crystal  space group  case  measured  theory  remark  result
Zr6IrBi2  P-62m, hexagonal  -  -  TM  -  atomic volume 22 Å^3/atom
wurtzite MnSe  -  -  MnSe (α, Fm-3m): formation enthalpy = -177.9 kJ/mol (298 K)  SCAN+rVV10  not the ground state; doubtful: it includes the strain energy of another functional's geometry  E_form -0.8 eV/atom
TaNbMoP3(0 1 0) slab  Cm, monoclinic  thickness t = 6.5 Å  -  HSE03+SOC  -  vacuum work function 4.3 eV
HfGaAl2  I4/mmm, tetragonal  -  -  HSE06  -  D(E) averaged from about 0.4 eV below to about 0.4 eV above EF 0.244 states/eV per atom
Mn2ZnC(11-20) slab  R-3m, rhombohedral  thickness t = 7.0 Å  -  r2SCAN  -  net spin moment 1.4 μB per atom
BaZnInGa2(1 0 0) slab  Imm2, orthorhombic  thickness t = 11.3 Å  -  HSE06  -  calculated band-gap energy 0.0 eV
MgAu2Ga(10-10) slab  P63/mmc, hexagonal  thickness t = 3.8 Å  -  PBEsol  -  vacuum work function 4.3 eV
CsYMnBr6(11-20) slab  P312, trigonal  thickness t = 3.5 Å  -  LDA  -  E_vac − E_CBM 3.5 eV
CaAg5F8  I-4, tetragonal  Cu_{Ag} center (4-fold site), 1 of 10 replaced  -  WC  doubtful: the run may have ended in a false, metastable or unconverged electronic or spin state  net spin magnetisation per cell 0.000 μ_B; largest local magnetic moment (spin contribution) 0.000 μ_B
Zr3Ti2N5  I4/mmm, tetragonal  Zr_{Ti}^{0} center, 50-atom supercell, referenced to the pure elements  -  r2SCAN  -  E_f -0.2 eV
SrPdF6  R-3m, rhombohedral  -  -  SevenNet-l3i5 (machine-learned potential)  without LO-TO splitting  highest Γ-point phonon frequency 581 cm-1
V5Au  Cmmm, orthorhombic  -  -  PBEsol  -  atomic volume 14 Å^3/atom
SrTiP2O8  C2/c, monoclinic  Ge_{P} center, 1 of 8 replaced  -  revPBE0  -  calculated energy separation between the highest filled and lowest empty states 3.048 eV; net spin magnetisation per cell 1 μ_B; largest local magnetic moment (spin contribution) 0.795 μ_B
wolframite-type ZnMoO4  -  Cu_{Zn} center, 1 of 4 replaced  -  PBEsol+U  -  net spin magnetisation per cell 0.999 μ_B; largest local magnetic moment (spin contribution) 0.736 μ_B
EuMg2Sb2  P-3m1, trigonal  Kr_{i}^{0} center, 30-atom simulation cell  -  HSE06  -  D(E) averaged from about 0.4 eV below to about 0.4 eV above EF 0.009 states/eV per atom; net spin magnetisation per cell 42 μ_B; largest local magnetic moment (spin contribution) 6.982 μ_B
ZrTiAg  -  (101) surface slab, thickness ≈ 10 Å, Li substituted for the outermost Ag  -  optB88-vdW  -  D(E) averaged from about 0.2 eV below to about 0.2 eV above EF 1.242 states/eV per atom; DOS spin polarization near EF 0.99 %; largest local magnetic moment (spin contribution) 0.432 μ_B